compound, case, functional, remark, result
H at the fcc Rh Σ9 (221)[1-10] symmetric tilt GB, "most favorable interstitial site, 1 solute per 0.87 nm² of boundary", r²SCAN, this method missed its lab check, segregation energy from an interstitial site in bulk Rh (negative if bound) -0.34 eV
N at the metal/ceramic-type coincidence boundary joining Rh(111) to the Si-terminated (111) face of 3C-SiC, "one solute per 0.75 nm² of interface, lattice-matched at 4:3 surface cells with a 30° twist, mismatch strain of 0.7% and 0.7% taken up by SiC", GGA-PBEsol, "not checked against measurements; an idealized interface, with no sites tried inside the SiC", segregation energy from an interstitial site in bulk Rh (negative if bound) (most stable site) -0.85 eV
carbon at the coincidence-lattice interface of rhodium (111) with the nitrogen-terminated (111) face of TiN, "one solute per 1.00 nm² of interface, lattice-matched at 16:13 surface cells with a 13.9° twist, mismatch strain of -0.4% and -0.4% taken up by TiN", GGA-PBEsol, "not checked against measurements; an idealized interface, with no sites tried inside the TiN", segregation energy from an interstitial site in bulk Rh (negative if bound) (most stable site) -0.11 eV
H at the Rh(111)/TaN(0001) coincidence interface with N-terminated WC-type TaN, "one solute per 1.00 nm² of interface, lattice-matched at 16:13 surface cells with a 13.9° twist, mismatch strain of 1.5% and 1.5% taken up by TaN", RPBE, "not checked against measurements; an idealized interface, with no sites tried inside the TaN", segregation energy from an interstitial site in bulk Rh (negative if bound) (most stable site) -0.25 eV